rev-vdW-DF2//r²SCAN+rVV10 predicts that the reaction Ga(CH3)3(g) → Ga(CH3)2* + CH3* (dissociative adsorption; Ga(CH3)2 goes to the Sb atom and CH3 to the In atom) at two bonded surface atoms (bare In and bare Sb) on InSb(110) surface without adsorbates (1.80 nm² surface cell) (remark: not checked against measurements) has a reactant adsorption energy (negative if bound) of -0.51 eV and a reaction energy relative to the separated reactants of -0.71 eV.

r2SCAN meta-GGA predicts that a single O$_{2}$ molecule in an interstitial position in amorphous 1:2 In-Zn oxide (averaged over sites bordering voids, Fermi level at the bottom of the conduction band, O$_{2}$ gas as reference) (remark: a learned potential made the glass; not checked against measurements, and a related check on crystals missed; without dispersion) has a defect formation energy E^f[X^q] for q = 0 of 0.93 eV.